Simulation summary

crystal  space group  method  formation energy [eV per atom]
LuScH₄F₂  I4/mmm, no. 139  SevenNet-l3i5 (machine-learned potential)  -1.51